Calculated properties

rutile TiO2 with 4 Sc for Ti and 4 Ta for Ti in 8 formula units, lowest arrangement found, stress-free, space group P-421m
functional: HSE06 on r2SCAN+rVV10 geometries
remark: not checked against measurements
calculated bandgap: 4.77 eV

Nb (niobium) in Im-3m, freestanding [110]-oriented nanowire, 0.45 nm in diameter,, 4 atoms/cell, 300 K, I ∥ wire axis
functional: PBEsol on rescaled r2SCAN geometries
remark: not checked against measurements; the k-mesh may miscount a channel; run without spin, though it may be magnetic
ballistic conductance: 5.78 G₀
ballistic electrical conductance divided by cross-section area: 2.93 ×10¹⁵ S/m²
specific ballistic conductance (G/A) divided by its bulk value: 1.53
σ/σ_bulk (same constant τ): 1.31

4H-silicon carbide, phosphorus–phosphorus complex (P_Si–P_C), 4H polytype, charge 0, on the C site with 4 Si at 1.88 to 1.90 Å and the Si site with 4 C at 1.88 to 1.89 Å, atom: P with 3 C at 1.81 to 1.82 Å, 1 P at 2.40 Å and 3 Si at 2.54 to 2.55 Å, part of the defect
functional: r2SCAN ΔSCF
remark: such values missed their lab check, which had only other elements
P 2p core-level binding energy shift relative to substitutional P on the Si site in charge state +1: -2.04 eV
initial-state contribution to the P 2p core-level shift relative to substitutional P on the Si site in charge state +1: -1.68 eV
final-state component of the P 2p CLS (vs. P_Si with q = +1): -0.36 eV

Re (rhenium) in P6_3/mmc, Sc substituting for Re at the I2 intrinsic stacking fault on (0001)
functional: r²SCAN
QTAIM charge of Sc in the site adjacent to the fault plane: 1.52 e
shortest interatomic distance from Sc at the site adjacent to the fault plane (closest site): 2.821 angstrom
Q_Bader(Sc), far from the fault: 1.50 e
d_NN(Sc) far from the fault: 2.815 angstrom
relaxation volume Ω_rel in the bulk-like region distant from the fault: 5.1 Å3

InGaZnO4 (amorphous, quench rate = 3 K/ps), O atom (bonded to 1 In, 1 Ga and 1 Zn; 2.93 Å from the defect) at an O vacancy (charge 0; the missing O was bonded to 1 Ga and 2 Zn; nearest metals Zn at 1.5 Å, Ga at 1.7 Å, Zn at 1.9 Å, Zn at 3.2 Å and Zn at 3.5 Å)
functional: r²SCAN
remark: such values missed their lab check; a learned potential made the glass
nuclear quadrupole coupling constant C_Q of ¹⁷O: 5.45 MHz
asymmetry parameter of the nuclear quadrupole interaction: 0.40

the reaction PtCl(CO)* → Pt(CO)* + Cl* on Si-terminated PtSi(011) (axes b < a < c)
functional: RPBE//rev-vdW-DF2
remark: this method puts whole depositions too far uphill
reaction energy with each species adsorbed separately: -0.80 eV

the reaction CCHCHO* + O* → CCHCO* + OH* on Cu(111)
functional: r2SCAN+rVV10//rev-vdW-DF2
remark: the same calculation in rev-vdW-DF2 missed its lab check
activation energy relative to the separately adsorbed reactants: 1.35 eV

amorphous In-Ga mixed oxide with a molar In-to-Ga ratio of 3:1, O atom (bonded to 1 In and 2 Ga at 1.84 to 2.22 Å), melt-quench model no. 4, without defects
functional: r²SCAN
remark: such values missed their lab check; a learned potential made the glass
nuclear quadrupole coupling constant C_Q of ¹⁷O: 5.42 MHz
asymmetry parameter of the nuclear quadrupole interaction: 0.68

MgO (magnesium oxide), vacancy–lithium complex (V_Mg–Li_Mg), ground-state configuration in each charge state
functional: HSE06
remark: the pair may not be bound; the supercell may bias an open shell's anisotropy; not checked against measurements
lowest principal value of the force dipole tensor at defect charge q = -2, Fermi level at the top of the valence band (positive when it dilates the crystal): 3.0 eV
elastic dipole tensor, middle principal component, q = -2, E_F at VBM, positive if the defect expands the lattice: 5.3 eV
P_1 in the -2 charge state for E_F = E_v (elastic dipole principal values ordered P_1 ≥ P_2 ≥ P_3, positive for dilatation of the crystal): 6.7 eV

amorphous In-Ga-Zn oxide (In:Ga:Zn = 2:1:1), Ga atom (bonded to 5 O at 1.83 to 2.23 Å), defect-free, quenched sample 3
functional: r2SCAN with semicore states
remark: such values missed their lab check; a learned potential made the glass
C_Q(⁷¹Ga): 14.4 MHz

Ge(100)-(2×1), with one OH and one H on each dimer, and every OH on the same side of the row, band of the Hf-Cl stretch of Cl bonded to Hf (the lower in wavenumber of 2 such; one mode per cell) at the reacting site after the step O-H* + HfCl4 → O-HfCl3* + HCl, 1.3 nm² cell
functional: PBEsol
remark: the product may have lower forms
average bond length for the stretching mode: 2.411 angstrom

bare alpha-Al2O3(0001), reaction Al* + HfCl4(g) → [1 Hf in Al's place, with 1 Cl adsorbed]* + AlCl3(g) at a top Al atom (originally bonded to 3 O), 1.37 nm² surface cell
functional: r2SCAN+rVV10
remark: not checked against measurements
reaction energy of the conversion: -0.45 eV

cubic aluminum phosphide, antimony at the phosphorus position (Sb_P)
functional: DD-RSH-CAM
shortest Sb–Al bond length, q = +1: 2.58 angstrom
antimony displacement from the lattice site in the +1 charge state: 0.07 angstrom

Mo_3/SiO2(101) (α-cristobalite, 2.4 OSiMe3 nm⁻², 2.4 OH nm⁻²), prior to any reaction with the substrate
functional: PBEsol
remark: the same calculation in r2SCAN+rVV10 missed its lab check; may include a change of the surface itself; an atom lies within the surface; rests on an intact structure that is metastable against reacting with the surface; the program warned about an electronic state; the flat form isn't level
energy of the heaped or upright form less the flat-lying form: -0.29 eV

gas-phase electron-impact dissociative ionization e + AuF3 → AuF2⁺ + F + 2e
functional: CCSD(T)//ωB97X-D3(BJ)
remark: not checked against measurements
minimum energy thermochemically required for the reaction at 0 K: 13.97 eV

baddeleyite-type hafnium oxide, vanadium at the hafnium position, spin magnetic moments of 1 and 2 μB in charge states 0 and -1, respectively
functional: HISS + one-dimensional multiphonon theory with HSE06 coupling
remark: the host also self-traps holes; from an extrapolated curve; other routes probably dominate; such values missed their lab check badly, and real capture can be far faster
hole trapping cross-section at 300 K, direct multiphonon mechanism, trap charge -1 before capture: 1.9e-18 cm²

gas-phase reaction Co(C2H4)(CO)2(NO) → Co(C2H4)(CO)(NO) + CO
functional: PBE0-D3(BJ)
remark: this method missed its lab check; the functionals disagree widely
bond-breaking enthalpy at 298 K: 101.1 kJ mol⁻¹
ΔS_rxn at 298 K and 1 bar: 151 J/(mol K)

Si (silicon), zinc–zinc complex (Zn_Si–Zn_Si), charge -1, spin 1/2, about C2h symmetry, nucleus: Zn with 3 Si at 2.33 to 2.38 Å and 1 Zn at 2.87 Å, part of the defect, 2.38 Å from the atom with the most spin, mean of 2 alike
functional: r2SCAN on HSE06 geometries
remark: probably depends on the cell's size; the isotropic part lacks core polarization
⁶⁷Zn isotropic hyperfine interaction A_iso: -10.9 MHz
⁶⁷Zn anisotropic hyperfine constant b (A∥ = a + 2b): 5.46 MHz

reaction CF3C(O)2CHC(CF3)O* → hfac* + O* on Ru(0001), hfac: hexafluoroacetylacetonate
functional: rev-vdW-DF2
C-O separation at the saddle point for the dissociating bond: 1.72 angstrom
imaginary frequency of the transition state (magnitude, rigid slab): 283 cm⁻¹
net QTAIM charge on the adsorbate in the transition state: -1.83 e
ZPE correction to the forward barrier: -0.05 eV

O-deficient, Gd-doped monoclinic Hf0.5Zr0.5O2 (P21/c), 6.25% of cation sites holding Gd and 1.56% of O sites empty for charge neutrality, Hf15Zr15Gd2O63 SQS supercell, one configuration, matched to the polar phase's (001) plane at -2% biaxial strain, own lowest-energy orientation
functional: HSE06 on r2SCAN+rVV10 geometries
remark: not checked against measurements; 4f levels left out
calculated bandgap (counting any defect levels): 5.32 eV

polar orthorhombic (Pca21) Hf0.5Zr0.5O2 with Y on 3.12% of the cation sites, Ga on 3.12% of the cation sites and compensating vacancies on 1.56% of the O sites, stress-free, one quasi-random Hf15Zr15YGaO63 cell, uniform polarization reversal with oxygen crossing the cation planes, through Pbcm
functional: r2SCAN+rVV10
V‡ per cation site: 32.80 Å3
calculated bandgap (at the transition state): 3.85 eV

the gas-phase reaction SiH(NMe2)3 → SiH(NMe2)2 + NMe2
functional: a collision-limit estimate on CCSD(T)//PBE0-D3(BJ)
remark: not checked against measurements
upper limit of log10 k∞ (k∞ in s⁻¹) at 200 °C: -24.3
upper limit of log10 k∞ (k∞ in s⁻¹) at 300 °C: -16.5
upper limit of log10 k∞ (k∞ in s⁻¹) at 400 °C: -11.0

beta-silicon nitride, vacancy–titanium complex (V_N–Ti_Si), charge -2, spin 1/2, on the N site with 3 Si at a mean 1.74 Å, about Cs symmetry, nucleus: Si with 4 N at 1.68 to 1.75 Å, 3.29 Å from the atom with the most spin
functional: PBEsol on HSE06 geometries
site spin magnetisation (Voronoi-cell integration): 0.006 electrons

CdSe in P63mc, extrinsic stacking fault on (0001)
functional: r²SCAN
excess volume per unit fault area, ΔV/A: 0.003 angstrom
electron potential-energy step across the fault, towards the cation face: -0.081 eV